Simulation summary

| Crystal | Space group | Case | Functional | Remark | Result |
|---|---|---|---|---|---|
| tantalum pentoxide | Pmm2 | uniaxially strained by +1% along [001] | vdW-DF-C09 | - | direction-averaged hole mass m_h (harmonic mean) 1.766 m0 |
| Ge2SiN4 | Cc | - | GGA-PBE | doubtful | direction-averaged hole mass m_h (harmonic mean) 1.325 m0 |
| cubic aluminum phosphide | - | - | PBE+D4 | - | direction-averaged hole mass m_h (harmonic mean) 0.355 m0 |
| Al2TeSe | P6_3mc | - | r²SCAN+D3(BJ) | - | direction-averaged hole mass m_h (harmonic mean) 0.435 m0; G_Hill 16.64 GPa; Young's modulus (Voigt–Reuss–Hill average) 41.53 GPa; C11 86.80 GPa; C12 22.61 GPa |
| Cs2LiBiBr6 | Fm-3m | - | RPBE | - | direction-averaged hole mass m_h (harmonic mean) 1.480 m0 |
| Ti3Pt3Ge2Si | I-4m2 | (001) plane strained biaxially by +4.5% | GLLB-SC | - | direction-averaged hole mass m_h (harmonic mean) 0.635 m0 |
| Ba3HfSn2O9 | P4/mmm | +1% uniaxial strain along [110] | GGA-PBEsol | doubtful | direction-averaged hole mass m_h (harmonic mean) 1.824 m0 |
| La2ScAlO6 | R-3 | -0.8% biaxial strain in the (0001) plane | GGA-PBEsol | doubtful | direction-averaged hole mass m_h (harmonic mean) 1.032 m0 |
| WMoTe4 | - | sheet, uniaxial ε = +3% along the shortest lattice translation | GLLB-SC | doubtful: the k-points may have missed a band edge, or a crossing of bands | direction-averaged hole mass m_h (harmonic mean) 0.506 m0 |
| tin monoxide | Cmc2_1 | at 1 gigapascals | SCAN | - | direction-averaged hole mass m_h (harmonic mean) 0.881 m0 |
| CaAl2ZrO6 | P4/mmm | - | GGA-PBE | - | direction-averaged hole mass m_h (harmonic mean) 0.782 m0; G_Hill 132.7 GPa; Young's modulus (Voigt–Reuss–Hill average) 325.1 GPa; C11 369.4 GPa; C12 117.9 GPa |
| B3NP2 | Imm2 | +3% biaxial strain in the (100) plane | LDA | - | direction-averaged hole mass m_h (harmonic mean) 0.301 m0 |
| CuBiSbCl | R3m | at 1 GPa | PBE+D3(BJ) | doubtful | direction-averaged hole mass m_h (harmonic mean) 0.186 m0 |
| Mo3WTe8 | Imm2 | (010) plane strained biaxially by -2% | rev-vdW-DF2 | - | direction-averaged hole mass m_h (harmonic mean) 0.674 m0; E_strained − E_unstrained 10.21 meV atom⁻¹; avg. in-plane stress (+ = tension) -3.259 GPa |
| Cs2AgYCl6 | Fm-3m | - | WC | - | direction-averaged hole mass m_h (harmonic mean) 0.809 m0 |
| HfSi2O6 | C222 | under +3.6% shear between [100] and [010] | LDA | doubtful | direction-averaged hole mass m_h (harmonic mean) 1.931 m0 |
| InGa2N3 | R3 | - | GGA-PBE | - | direction-averaged hole mass m_h (harmonic mean) 0.245 m0 |
| YScInN3 | I4mm | -2% biaxial strain in the (100) plane | GGA-PBEsol | - | direction-averaged hole mass m_h (harmonic mean) 0.404 m0; E_strained − E_unstrained 12.50 meV atom⁻¹; avg. in-plane stress (+ = tension) -8.068 GPa |
| Mg5Zn3SSe7 | R3m | - | vdW-DF-cx | - | direction-averaged hole mass m_h (harmonic mean) 0.443 m0 |
| PbBrI | - | sheet | GGA-PBEsol | - | direction-averaged hole mass m_h (harmonic mean) 1.396 m0; average two-dimensional elastic modulus E_2D 14.12 N/m |
| ZrSn2S5Se | - | sheet, lattice fixed to that of Sn2GeS5Se | GGA-PBE | - | direction-averaged hole mass m_h (harmonic mean) 0.323 m0 |
| Ga2B2N3As | Pmm2 | at 8 gigapascals | GGA-PBE | - | direction-averaged hole mass m_h (harmonic mean) 1.089 m0 |
| InGaO3 II | - | (0001) plane strained biaxially by +1% | GGA-PBE | - | direction-averaged hole mass m_h (harmonic mean) 1.524 m0 |
| KCO2 | Pbam | - | GGA-PBEsol | doubtful | direction-averaged hole mass m_h (harmonic mean) 2.963 m0 |